Computed values

Compound & Space group & Functional & Remark & Harmonic average of the effective mass of holes over crystal directions [m_0] \\
\hline
Pb2Sn2HgS5 & Cm & HSE & doubtful & 0.546 \\